amorphous-phase InGaZnO₄, O atom (bonded to 1 Ga and 3 Zn; 3.43 Å from the defect) at interstitial H (charge -1; as H on metal; nearest metals Zn at 1.8 Å, In at 1.8 Å, In at 2.6 Å, In at 3.2 Å and Ga at 3.3 Å) by DFT (r2SCAN) (remark: not checked against measurements; a learned potential made the glass; usually not the lowest form at this charge; includes a lasting rearrangement of the glass; without the cell's charged background, about 0.2 eV higher per unit of positive charge; with the core hole its sign may differ) → O 1s BE shift (initial state only) vs. mean O BE of the defect-free film 0.59 eV, ΔEB(O 1s, initial state) with respect to the same site in the defect-free cell 0.15 eV